Calculated properties

crystal, system, theory, remark, result
ligand-exchange equilibrium [Sb(OH)6]⁻ + H4SiO4 ⇌ [Sb(H3SiO4)(OH)5]⁻ + H2O in water, "ligand, in any protonation state: silicate", LC-ωPBE-D3(BJ)/SMD//B3LYP-D4 with no outer waters, "not checked against measurements, and ωB97M-V/SMD's mean absolute error on binding constants is 9.3 log units", common logarithm of the reaction equilibrium constant at 25 °C 2.9
[Si(C3H2O4)(OH)4]2- + C3H4O4 = [Si(C3H2O4)2(OH)2]2- + 2 H2O (aqueous), "ligand, in any protonation state: malonate", PBE0-D3(BJ)/SMD//B3LYP-D4 with 12 explicit outer waters, "not checked against measurements, and ωB97M-V/SMD's mean absolute error on binding constants is 2.5 log units; a species often fell apart among outer waters", common logarithm of the reaction equilibrium constant at 25 °C 6.6
the aqueous equilibrium [TiO(C2H4O2)(H2O)4]²⁺ + C2H4O2 ⇌ [TiO(C2H4O2)2(H2O)3]²⁺ + H2O, "ligand, in any protonation state: acetate", PBE0-D3(BJ)/SMD//B3LYP-D4 with 12 explicit outer waters, "not checked against measurements, and ωB97M-V/SMD's mean absolute error on binding constants is 2.5 log units", common logarithm of the reaction equilibrium constant at 25 °C -2.7
formation of [Ti(C3H5O3)(OH)(H2O)3]²⁺ from [TiO(H2O)5]²⁺ and C3H6O3 with release of 2 H2O in aqueous solution, "ligand, in any protonation state: L-lactate", LC-ωPBE-D3(BJ)/SMD//B3LYP-D4 with no outer waters, "not checked against measurements, and ωB97M-V/SMD's mean absolute error on binding constants is 9.3 log units", common logarithm of the reaction equilibrium constant at 25 °C -0.6
aqueous ligand-exchange step [Ge(OH)5]⁻ + C2H4O3 = [Ge(C2H2O3)(OH)3]⁻ + 2 H2O, "ligand, in any protonation state: glycolate", ωB97M-V/SMD//B3LYP-D4 with no outer waters, "not checked against measurements, and ωB97M-V/SMD's mean absolute error on binding constants is 9.3 log units", common logarithm of the reaction equilibrium constant at 25 °C 11.5; standard molar Gibbs energy of reaction at 25 °C -65.8 kJ mol⁻¹
conversion of [WO4]²⁻ and C4H6O5 to [WO2(C4H3O5)(OH)]²⁻ and H2O in the aqueous phase, "ligand, in any protonation state: L-malate", PBE0-D3(BJ)/SMD//B3LYP-D4 with 12 explicit outer waters, "not checked against measurements, and ωB97M-V/SMD's mean absolute error on binding constants is 2.5 log units", common logarithm of the reaction equilibrium constant at 25 °C 5.4
reaction [Pt(OH)4(H2O)2] + NH3 ⇌ [Pt(NH3)(OH)4(H2O)] + H2O in aqueous solution, -, DLPNO-CCSD(T)/CBS//B3LYP-D4 plus ωB97M-V/SMD solvation with no outer waters, "not checked against measurements, and ωB97M-V/SMD's mean absolute error on binding constants is 9.3 log units", common logarithm of the reaction equilibrium constant at 25 °C 13.9
[Pt(OH)4(H2O)2](aq) + HSO4⁻(aq) + H⁺(aq) ⇌ [Pt(SO4)(OH)2(H2O)3](aq) + H2O, "ligand, in any protonation state: sulfate", ωB97M-V/C-PCM//B3LYP-D4 with no outer waters and a literature proton hydration energy, "not checked against measurements, and ωB97M-V/SMD's mean absolute error on binding constants is 9.3 log units", common logarithm of the reaction equilibrium constant at 25 °C 4.3
reaction [WO(OH)3(H2O)2] + H3PO4 ⇌ [WO(H2PO4)(OH)2(H2O)2] + H2O in aqueous solution, "ligand, in any protonation state: phosphate", PBE0-D3(BJ)/SMD//B3LYP-D4 with no outer waters, "not checked against measurements, and ωB97M-V/SMD's mean absolute error on binding constants is 9.3 log units", common logarithm of the reaction equilibrium constant at 25 °C 7.4
aqueous ligand-exchange step [TaO(OH)4(H2O)]⁻ + C2H5NO2 = [TaO(C2H4NO2)(OH)3]⁻ + 2 H2O, "ligand, in any protonation state: acetohydroxamate", ωB97M-V/SMD//B3LYP-D4 with 12 explicit outer waters, "not checked against measurements, and ωB97M-V/SMD's mean absolute error on binding constants is 2.5 log units", common logarithm of the reaction equilibrium constant at 25 °C 6.1; standard molar Gibbs energy of reaction at 25 °C -35.0 kJ mol⁻¹
uptake of one C4H6O6 molecule by [Ru(OH)4(H2O)2](aq) to produce [Ru(C4H3O6)(OH)(H2O)2](aq) with loss of 3 H2O, "ligand, in any protonation state: L-tartrate", ωB97M-V/C-PCM//B3LYP-D4 with no outer waters, "not checked against measurements, and ωB97M-V/SMD's mean absolute error on binding constants is 9.3 log units", common logarithm of the reaction equilibrium constant at 25 °C 12.6
substitution of C2H5NO2 for H2O in aqueous [TiO(C2H5NO2)(H2O)4]²⁺ to form [TiO(C2H5NO2)2(H2O)3]²⁺, "ligand, in any protonation state: glycinate", r2SCAN-D4/SMD//B3LYP-D4 with 12 explicit outer waters, "not checked against measurements, and ωB97M-V/SMD's mean absolute error on binding constants is 2.5 log units", common logarithm of the reaction equilibrium constant at 25 °C -1.3
1:1 complex formation in water (TeO(OH)2(H2O) + C2H4O2 ⇄ Te(C2H3O2)(OH)3(H2O)), "ligand, in any protonation state: acetate", ωB97M-V/C-PCM//B3LYP-D4 with no outer waters, "not checked against measurements, and ωB97M-V/SMD's mean absolute error on binding constants is 9.3 log units", common logarithm of the reaction equilibrium constant at 25 °C 2.5
ligand-exchange equilibrium [WO3(OH)]⁻ + C2H4O3 ⇌ [WO2(C2H2O3)(OH)]⁻ + H2O in water, "ligand, in any protonation state: glycolate", DLPNO-CCSD(T)/CBS//B3LYP-D4 plus ωB97M-V/SMD solvation with no outer waters, "not checked against measurements, and ωB97M-V/SMD's mean absolute error on binding constants is 9.3 log units", common logarithm of the reaction equilibrium constant at 25 °C 5.4
substitution of C6H6O for H2O in aqueous [Hf(OH)2(H2O)6]²⁺ to form [Hf(C6H5O)(OH)(H2O)6]²⁺, "ligand, in any protonation state: phenolate", ωB97M-V/SMD//B3LYP-D4 with no outer waters, "not checked against measurements, and ωB97M-V/SMD's mean absolute error on binding constants is 9.3 log units", common logarithm of the reaction equilibrium constant at 25 °C 0.8; standard molar Gibbs energy of reaction at 25 °C -4.4 kJ mol⁻¹